Calculated properties

compound	space group	system	theory	remark	result
rutile (TiO2)	-	point defect Mn_Ti, total magnetic moment 4 μB for q = -1 and 5 μB for q = -2	HISS	depends on the cell's size; such values missed their lab check	vertical photoionization energy (electron release from charge -2) 2.88 eV
Ga-Zn-O in the amorphous phase (Ga:Zn at. ratio 1:5)	-	O atom (bonded to 1 Ga and 2 Zn; 3.23 Å from the defect) at interstitial H (charge -1; as H on metal; nearest metals Zn at 1.7 Å, Zn at 1.7 Å, Zn at 2.2 Å, Zn at 2.8 Å and Zn at 3.4 Å)	DFT-r2SCAN	not checked against measurements; a learned potential made the glass; usually not the lowest form at this charge; without the cell's charged background, about 0.2 eV higher per unit of positive charge; with the core hole its sign may differ	initial-state O 1s binding-energy shift (relative to its element's mean in the defect-free film) -0.32 eV; initial-state O 1s binding-energy shift (relative to the same atom without the defect) 0.01 eV
reaction SiH3CH3* → CH3* + SiH3* on Si-terminated tetragonal MoSi2(112) precovered with 6.5 CH3 per nm²	-	supercell area of 1.24 nm²	RPBE//rev-vdW-DF2	the surface itself rearranges; the layer rearranges into a lower form than its reference; the layer has a lower arrangement that the search missed; the barrier may be far too high, as the path may not begin at the reactant's lowest pose; counts from the reactant's rearranged layer; the top may be too high, as its layer is in a higher form than the reactant's; may include a further rebuilding of the surface; the reactant is unbound in this method, so this means little	activation barrier from the adsorbed reactant 3.99 eV
amorphous Ga-Zn oxide (Ga:Zn = 5:1)	-	Ga atom (bonded to 4 O at 1.78 to 1.91 Å), defect-free, quenched sample 4	LAK on r2SCAN geometries	such values missed their lab check; a learned potential made the glass	quadrupole coupling C_Q of ⁷¹Ga -22.5 MHz
amorphous 2:1:3 indium-gallium-zinc oxide	-	H atom (of a hydroxyl; nearest O at 1.006 and 1.62 Å; its O has Zn at 2.12 Å (which has 4 O), In at 2.24 Å (6 O), In at 2.26 Å (5 O)) at interstitial H (charge -1; as a hydroxyl; nearest metals Zn at 2.6 Å, Zn at 2.6 Å, In at 2.6 Å, In at 2.8 Å and In at 2.8 Å)	DFT-r2SCAN	such values missed their lab check, which had only other elements; a learned potential made the glass; it may ionize in a larger cell; metals trap two of the electrons, and in HSE06 such forms are almost never as stable as charge +1; includes a lasting rearrangement of the glass	quadrupole coupling C_Q of ²H 0.179 MHz; field-gradient asymmetry η 0.05
product complex of the gas-phase ligand exchange PtH2(CH3)Cp + AlH3 → PtH3Cp + AlH2(CH3)	-	singlet state	ωB97X-D3(BJ)	-	Al-C distance (bond that the reaction forms) 1.96 Å; Al-C Mayer bond order (bond that the reaction forms) 1.07
single sodium adatom on a bare TiN(100) surface	-	-	r2SCAN+rVV10	this method missed its lab check on metal adatoms; the program warned about an electronic state	adsorption energy from the free atom (negative if bound) -0.747 eV
gas-phase reaction Al(NH2)Cl2 + NH3 → Al(NH2)2Cl + HCl	-	-	collision-limit rate theory on r2SCAN-D4//ωB97X-D3(BJ)	the same calculation in ωB97M-V missed its lab check on rates; no saddle was found, and the real rate may be far lower; the pair may be trapped as a complex	log10 of an upper bound on the rate constant in cm³ molecule⁻¹ s⁻¹ (100 °C, high-pressure limit) -18.9; log10 of an upper bound on the rate constant in cm³ molecule⁻¹ s⁻¹ (200 °C, high-pressure limit) -16.8; log10 of an upper bound on the rate constant in cm³ molecule⁻¹ s⁻¹ (300 °C, high-pressure limit) -15.4; log10 of an upper bound on the rate constant in cm³ molecule⁻¹ s⁻¹ (400 °C, high-pressure limit) -14.4
CdMg3Te4	P-43m	point defect In_Mg, atomically ordered alloy	r2SCAN+rVV10	this charge state isn't settled	Bader charge of the In atom (defect charge +1) 0.88 e; Bader charge of the In atom (defect charge -1) 0.34 e
initially clean Ru(10-10) after adsorption of 17.4 Br atoms per nm²	-	reaction 1/2 Br2(g) → Br(surface), 0.92 nm² supercell	RPBE//r2SCAN+rVV10	r2SCAN+rVV10 missed its lab check; a lower structure may exist; a rebuilt layer, which a real surface needn't reach; its electronic state is in doubt; r2SCAN+rVV10's magnetism here may be an artefact	mean reaction energy (from zero up to this coverage) -0.69 eV; mean reaction energy (from 13.1 per nm² up to this coverage) 0.14 eV
InF3(01-12) surface	-	ligand transfer F* + SOCl2 → Cl* + SOFCl, which hands Cl to a top In atom (originally bonded to 6 F), 1.17 nm² supercell	transition-state theory on rev-vdW-DF2//r2SCAN+rVV10	r2SCAN+rVV10 missed its lab check on barriers; the barrier may be largely the molecule's release from another site	log10 of the rate of crossing the barrier in s⁻¹ (from the gas at 1 Torr, per free site, 150 °C) 1.8; log10 of the rate of crossing the barrier in s⁻¹ (from the gas at 1 Torr, per free site, 250 °C) 1.7; log10 of the rate of crossing the barrier in s⁻¹ (from the gas at 1 Torr, per free site, 350 °C) 1.7; log10 of the rate constant of crossing the barrier in s⁻¹ (from the adsorbed state, 150 °C) 9.1; log10 of the rate constant of crossing the barrier in s⁻¹ (from the adsorbed state, 250 °C) 9.9; log10 of the rate constant of crossing the barrier in s⁻¹ (from the adsorbed state, 350 °C) 10.5
W(CO)6 adsorbed on amine-functionalized monoclinic HfO2(001) with bridging NH2 and bridging OH at 3.8 and 3.8 per nm², respectively	-	undissociated, 0.95 molecules/nm²	r2SCAN+rVV10	not checked against measurements; the surface is metastable, as it has a lower form; at best metastable, as a reacted form is lower in r2SCAN+rVV10	adsorption energy (negative if bound) -0.65 eV
half-monolayer (2×1) phase of O in triply coordinated sites on W(110)	-	C atom (in C3H9Si; bonded to 3 H and Si; one of 3 alike) of the adsorbed product of the step SiMe3(NMe2) → SiMe3* + NMe2*, coverage 0.88 × 10¹⁴ cm⁻²	RPBE ΔSCF on r2SCAN+rVV10 geometries	its lab check passed, but had no case like this; the product may have lower forms; the hole is probably overscreened in this small cell	core-level C 1s binding energy (from the Fermi level, calibrated to one measured line) 284.50 eV
MoCp2Cl2 adsorbed on Mo(110) precovered with 24.0 B per nm²	-	supercell area of 1.75 nm²	r2SCAN+rVV10//rev-vdW-DF2	the same calculation in rev-vdW-DF2 missed its lab check on clean surfaces; the search may have missed a lower arrangement of the layer	adsorption energy (negative if bound) -2.12 eV
TaC	Fm-3m	P at a vacancy trap on the Ta sublattice, P coordination: 3 C, incl. E_f(V_Ta) vs. elemental Ta, P source: P2 gas	r2SCAN+rVV10 on rescaled r2SCAN geometries	not checked against measurements	solution energy (without zero-point energy) 3.54 eV; solution energy (with zero-point energy from r2SCAN) 3.57 eV
initially bare NbN(100) with 7.7 N per 100 Å² replaced by O	-	removal of one surface atom as Nb(g), 0.78 nm² supercell	rev-vdW-DF2//r2SCAN+rVV10	not checked against measurements; a rebuilt layer, which a real surface needn't reach; an upper bound	removal energy (at the easiest site found, with any ligands taken from the surface) 8.67 eV
Ga2O3 in the amorphous phase	-	O atom (bonded to 3 Ga; 2.76 Å from the defect) at interstitial H (charge -1; as H on metal; nearest metals Ga at 1.6 Å, Ga at 1.9 Å, Ga at 2.9 Å, Ga at 3.0 Å and Ga at 3.4 Å)	HSE06 on r2SCAN geometries	such values missed their lab check; a learned potential made the glass; usually not the lowest form at this charge; includes a lasting rearrangement of the glass	quadrupole coupling C_Q of ¹⁷O 3.91 MHz
O vacancy with 2 N in place of 2 O beside it near the interface of Al2O3 on Al0.25Ga0.75N(0001)	-	0.8 Å deep in a-Al2O3 on Ga-face Al0.25Ga0.75N (0001), interface 1	DFT-HSE06	one site in one model	net spin moment (charge state -1) 1 μB; largest Hirshfeld spin of one atom, on Ga (charge state -1) 0.39 μB
oxygen vacancy in amorphous In–Sb–O (In:Sb = 5:1)	-	-	DFT-HSE06	a learned potential made the glass; not checked against measurements	standard deviation over sites of the lowest single-hop barrier (charge +2, the vacancy moves) 0.22 eV
Si(CH3)2(ads) on Pt(111)	-	-	optB88-vdW//rev-vdW-DF2	the same calculation in rev-vdW-DF2 missed its lab check	formation energy (against CH4(g), SiH4(g) and H2(g)) -1.67 eV
aqueous cleavage of the Ge-O bond of GeH2(GeH3)-OH (a cluster model of germanium) by F⁻	-	3 added explicit waters, c(etchant) = 1 mol/L, along the associative path	ωB97M-V/SMD//B3LYP-D4	this method missed its lab check	electronic energy of the product complex relative to the separated reactants 25.6 kJ/mol
alpha-GaN	-	(Mn_Ga–As_N) defect complex, charge +1, spin 3/2, about Cs symmetry, nucleus: Ga with 4 N at 1.94 to 1.99 Å, 3.19 Å from the atom with the most spin, mean of 2 alike	r2SCAN on HSE06 geometries	-	quadrupole coupling eQVzz/h of ⁶⁹Ga 11.5 MHz; net spin on the atom (in its Voronoi cell) 0.004 electrons
4H-SiC	-	(Sc_Si–Mg_Si) defect complex, 4H polytype, charge -1, spin 1, on the hexagonal site of Si and the quasi-cubic site of Si, about C1 symmetry, nucleus: Si with 4 C at 1.85 to 1.89 Å, 3.44 Å from the atom with the most spin	r2SCAN on HSE06 geometries	the ground state is unsure	net spin on the atom (in its Voronoi cell) 0.001 electrons
F-terminated Si(100)-(2×1) (one F per dimer atom)	-	C atom (in C8H24N4Ta; bonded to 3 H and N; one of 8 alike) of reacted Ta(NMe2)5 (split into C8H24FN4Ta (with F from the slab, with no bond to the surface) and C2H6N (on Si)), coverage 0.85 × 10¹⁴ cm⁻²	HSE06 ΔSCF on r2SCAN+rVV10 geometries	its lab check passed, but had no case like this; other products may be lower	core-level C 1s binding energy (from the vacuum level of the adsorbate-free surface, calibrated to one measured line) 291.07 eV
reaction of S(O)2(OH)(OOH) with Si2H6 in water to give H2SO4 and SiH2(OH)(SiH3)	-	pure water as a continuum only, non-dissociated solutes at 1 mol/L	ωB97M-V/C-PCM//B3LYP-D4	checked against only a few measurements	Gibbs energy of reaction at 25 °C -424.9 kJ/mol
Ga-Zn-O in the amorphous phase (Ga:Zn at. ratio 1:1)	-	O atom (bonded to 1 Ga and 3 Zn at 1.84 to 2.11 Å) (the higher in coupling of 2 such), quenched structure 7, no defects	LAK on r2SCAN geometries	such values missed their lab check; a learned potential made the glass	quadrupole coupling C_Q of ¹⁷O 2.46 MHz
interstitial oxygen in amorphous indium zinc oxide (In:Zn = 5:1)	-	mean value over the sites	HSE06 (relaxed in HSE06)	a learned potential made the glass; not checked against measurements, and a related check on crystals missed	transition level below conduction band (0/-1) 0.04 eV
amorphous In-Zn oxide (In:Zn = 1:2)	-	Zn atom (bonded to 4 O; 3.91 Å from the defect) at an O vacancy (charge +2; the missing O was bonded to 1 In and 3 Zn; nearest metals Zn at 2.5 Å, In at 2.8 Å, Zn at 2.9 Å, Zn at 3.0 Å and Zn at 3.1 Å)	DFT-r2SCAN	such values missed their lab check; a learned potential made the glass	quadrupole coupling C_Q of ⁶⁷Zn 25.9 MHz; field-gradient asymmetry η 0.89
amorphous In-Ga-Zn oxide (In:Ga:Zn = 1:1:2)	-	Ga atom (bonded to 4 O at 1.80 to 1.89 Å) (the 3rd highest in coupling of 3 such), defect-free, quenched sample 8	LAK on r2SCAN geometries	such values missed their lab check; a learned potential made the glass	quadrupole coupling C_Q of ⁷¹Ga -19.1 MHz
In2O3 in the amorphous phase	-	O atom (bonded to 4 In; 3.10 Å from the defect) at interstitial H (charge +1; as a hydroxyl; nearest metals In at 2.6 Å, In at 2.6 Å, In at 2.6 Å, In at 2.7 Å and In at 2.8 Å)	LAK on r2SCAN geometries	such values missed their lab check; a learned potential made the glass	quadrupole coupling C_Q of ¹⁷O -2.30 MHz
uncovered InAs(110)	-	band of the umbrella of CH3 bonded to Si (3 modes per cell) at the reacting site after the step SiMe3(NMe2) → SiMe3* + NMe2*, 1.6 nm² surface cell	r2SCAN+rVV10	not checked against measurements; the product may have lower forms	infrared intensity (per cell, field normal to the surface) 11 km/mol
two-step (AB) thermal ALD of Ir on single-crystal Ir(100), A = IrF6, B = B2H6	-	doses: 10 Pa for 2 s then 100 Pa for 10 s, with 5 s purges	a mean-field microkinetic model on RPBE//rev-vdW-DF2 (worse than guessing on published processes)	this model missed its lab check; saturation is unsure, as dense layers rebuild the surface	lowest temperature of the ALD window (scanned from 50 to 400 °C) 300 °C